gaseous Htriaz, name: 1,3-diisopropyltriazene; B2GP-PLYP-D3(BJ)//ωB97X-D3(BJ) (remark: not checked against measurements; the ion is at best metastable); first adiabatic ionization energy (cation relaxes to a rearranged structure) 7.42 eV
gaseous CoEt(CO)2, name: dicarbonyl(ethyl)cobalt; ωB97M-V//ωB97X-D3(BJ) (remark: not checked against measurements); adiabatic ionization energy 6.61 eV
gaseous GaMe, name: methylgallium; B2GP-PLYP-D3(BJ)//ωB97X-D3(BJ) (remark: not checked against measurements); adiabatic ionization energy 7.76 eV
gaseous Mo(MeCp)2, name: bis(methylcyclopentadienyl)molybdenum; B2GP-PLYP-D3(BJ)//ωB97X-D3(BJ) (remark: this method's mean absolute error is over its lab check's limit); adiabatic ionization energy 5.76 eV
gaseous ReO3, name: rhenium trioxide; B2GP-PLYP-D3(BJ)//ωB97X-D3(BJ) (remark: not checked against measurements); adiabatic ionization energy 10.21 eV; EA_v 3.10 eV; electron affinity E(optimized neutral) − E(optimized anion) 3.38 eV; VDE of the anion 3.59 eV
gaseous Mn(CO)4, name: tetracarbonylmanganese; B2GP-PLYP-D3(BJ)//ωB97X-D3(BJ) (remark: this method's mean absolute error is over its lab check's limit; a ground state's spin is unsure; spin-contaminated); adiabatic ionization energy 7.74 eV
gaseous AsH2(OtBu), name: (tert-butoxy)arsine; ωB97M-V//ωB97X-D3(BJ) (remark: not checked against measurements; the ion is at best metastable); adiabatic ionization energy 8.72 eV; electron affinity E(optimized neutral) − E(optimized anion) -0.28 eV; VDE of the anion 1.25 eV
gaseous SiMe2(StBu), name: (tert-butanethiolato)dimethylsilicon; ωB97M-V//ωB97X-D3(BJ) (remark: not checked against measurements); adiabatic ionization energy 5.73 eV
gaseous CH2=C=CH2, name: allene; r²SCAN-D4//ωB97X-D3(BJ); adiabatic ionization energy 9.30 eV
gaseous Al(iPr)Cl, name: chloro(isopropyl)aluminium; ωB97M-V//ωB97X-D3(BJ); adiabatic ionization energy 6.66 eV
gaseous GaH2(NH2), name: amidodihydridogallium; r²SCAN-D4//ωB97X-D3(BJ) (remark: not checked against measurements); adiabatic ionization energy 9.02 eV
gaseous La(vinyl)2, name: divinyllanthanum; ωB97M-V//ωB97X-D3(BJ) (remark: not checked against measurements); adiabatic ionization energy 4.72 eV
gaseous GaEtCl2, name: dichloro(ethyl)gallium; ωB97M-V//ωB97X-D3(BJ) (remark: not checked against measurements); adiabatic ionization energy 9.69 eV; electron affinity E(optimized neutral) − E(optimized anion) 1.15 eV; VDE of the anion 2.33 eV
gaseous RuO2I2, name: diiododioxoruthenium; r²SCAN-D4//ωB97X-D3(BJ) (remark: not checked against measurements); first adiabatic ionization energy (cation relaxes to a rearranged structure) 9.14 eV; electron affinity E(optimized neutral) − E(optimized anion) 3.17 eV
gaseous C2F5, name: pentafluoroethyl radical; PBE0-D3(BJ)//ωB97X-D3(BJ); adiabatic ionization energy 9.30 eV
gaseous PH2Me, name: methylphosphine; B2GP-PLYP-D3(BJ)//ωB97X-D3(BJ) (remark: not checked against measurements); adiabatic ionization energy 8.82 eV